Computed values

rhombohedral HgZnSeS (space group R3m, rhombohedral), 1:1 superlattice
functional: PBEsol+D3
remark: doubtful
shear modulus (Hill average): 15.05 GPa
Young's modulus (Hill average): 41.85 GPa
elastic constant C11: 83.95 GPa
elastic constant C12: 47.92 GPa
elastic constant C13: 49.73 GPa
elastic constant C33: 117.2 GPa

hexagonal HfTiCN (space group P$\bar{6}$m2, hexagonal), 2:2 superlattice
functional: MACE-MPA-0 (machine-learned potential)
shear modulus (Hill average): 136.8 GPa
Young's modulus (Hill average): 344.4 GPa
elastic constant C11: 454.9 GPa
elastic constant C12: 141.4 GPa
elastic constant C13: 118.9 GPa
elastic constant C33: 472.2 GPa

orthorhombic HfV$_{2}$TiSi$_{8}$ (space group Amm2, orthorhombic)
functional: SevenNet-l3i5 (machine-learned potential)
shear modulus (Hill average): 59.53 GPa
Young's modulus (Hill average): 158.8 GPa
highest zone-centre vibration of the computed cell: 462.1 cm⁻¹

trigonal HfZrW$_{2}$N$_{4}$ (space group P$\bar{3}$m1, trigonal), 1:1 superlattice
functional: SevenNet-0 (machine-learned potential)
shear modulus (Hill average): 98.67 GPa
Young's modulus (Hill average): 272.7 GPa
elastic constant C11: 526.8 GPa
elastic constant C12: 325.7 GPa
elastic constant C13: 271.3 GPa
elastic constant C33: 682.2 GPa